Ba2SnGeO6 in P4/mmm by r2SCAN meta-GGA => computed VBM–CBM gap 0.68 eV
Ag2HgSiSeTe3 in Cm, Cm order with 50% unlike pairs by HSE06 hybrid DFT => computed VBM–CBM gap 0.00 eV
cubic TiIrCu4 in F-43m, +2.4% biaxial strain in (001), no Poisson relaxation by HSE06 hybrid DFT => computed VBM–CBM gap 0.00 eV
tetragonal LaPd6Pb in P4/mmm by HSE06 hybrid DFT => computed VBM–CBM gap 0.00 eV
tetragonal CdPb4SSe4 in I4/m by r2SCAN meta-GGA => computed VBM–CBM gap 1.09 eV
Ag7Al in P-1 by HISS => computed VBM–CBM gap 0.00 eV
monoclinic Sn2H2Cl4 in P2_1/c by r2SCAN+D3(BJ) => computed VBM–CBM gap 3.73 eV
tetragonal K3Mg2F7 in I4/mmm by GW (G₀W₀@HSE06) => computed VBM–CBM gap 11.46 eV
triclinic C14H18Br2At2N2 in P-1, 3 GPa by r2SCAN0 => computed VBM–CBM gap 3.93 eV
trigonal Ba2ZnO3 in P-3m1 by DFT (PBEsol) => computed VBM–CBM gap 1.92 eV
orthorhombic Ti4Pd3Pt in Fmm2 by AM05 => computed VBM–CBM gap 0.00 eV
Pt2Mo-type VNi2, +2.4% biaxial strain parallel to (001) by DFT (PBEsol) => computed VBM–CBM gap 0.00 eV
cubic UV2 in Fd-3m by HSEsol => computed VBM–CBM gap 0.00 eV
tetragonal CsCu2P in I4_1/amd, 0.5 GPa by B3PW91 => computed VBM–CBM gap 2.10 eV
triclinic C4H8N10O8 in P-1 by r2SCAN meta-GGA => computed VBM–CBM gap 2.84 eV
monoclinic Ti2NbVO8F2 in Cm by HSE12s => computed VBM–CBM gap 4.12 eV
tetragonal SnO in I4/m, +2.4% biaxial strain in (100), no Poisson relaxation by HSE06 hybrid DFT => computed VBM–CBM gap 1.86 eV; vs experimental value: unstrained SnO (P4/nmm): band gap = 0.7 eV
orthorhombic Ag2CuInS4 in Ama2 by HSE06 hybrid DFT => computed VBM–CBM gap 0.00 eV
CuNbO3 in P21/c, -2% biaxial strain in the (001) plane by GW (G₀W₀@r2SCAN) => computed VBM–CBM gap 1.14 eV; vs experimental value: unstrained CuNbO3 (C2/m): band gap = 2.0 eV (approximate value)
monoclinic C12H12Se4 in C2/m, 4.5 GPa by HISS+SOC => computed VBM–CBM gap 2.22 eV
Lu3AlO6 in R3, at 9 GPa by DFT-LDA => computed VBM–CBM gap 4.19 eV
MnCr2Co3 in C2/m, on the lattice of MnPt2Co3 by PBEsol+DMFT => computed VBM–CBM gap 0.00 eV
monoclinic La4As2SbBi in P2/m, +2.4% strain applied along the [100] axis by HSE06 hybrid DFT => computed VBM–CBM gap 0.00 eV
orthorhombic TaRh5 in Cmmm, +0.5% biaxial strain parallel to (010) by r2SCAN+SOC => computed VBM–CBM gap 0.00 eV